DFT results

Within r²SCAN, Si migration along the Σ9 (221)[1-10] symmetrical tilt grain boundary in fcc Cu (remark: this method missed its lab check) is found to have a segregation energy from its most stable site in bulk Cu (negative if bound) of -0.22 eV.